First-principles data

crystal & space group & system & functional & volume [Å³ per atom] \\
\hline
CuTa$_{5}$ & P4/mmm & - & PET-OMat-S (machine-learned potential) & 17.2 \\
inverse Heusler GaNiCo$_{2}$ & - & - & HSE06 & 12.1 \\
Ag$_{2}$BaGeS$_{2}$Te$_{2}$ & C2 & - & PBEsol & 26.7 \\
Sr3GeO5 & P-43m & - & rVV10 & 17.2 \\
BaNaSeF & P4/nmm & - & PBEsol & 23.6 \\
La$_{2}$O$_{2}$BrI & P4mm & - & HISS+SOC & 25.4 \\
ZrCa$_{6}$S$_{8}$ & Fm-3m & - & optB88-vdW & 23.9 \\
CaZrTiPt2 & I-4m2 & - & SCAN+rVV10 & 21.1 \\
V$_{2}$NbSiC$_{4}$ & P3m1 & - & r2SCAN+D3(BJ) & 11.6 \\
Al$_{5}$N$_{2}$As$_{3}$ & R3m & - & LDA & 17.1 \\
RbLiCdF6 & P312 & - & PET-MAD-S 1.6 (machine-learned potential) & 17.1 \\
GaAl$_{3}$P$_{2}$As$_{2}$ & Amm2 & uniaxial strain ε = +1.6% along [100] & r2SCAN+D3(BJ) & 21.5 \\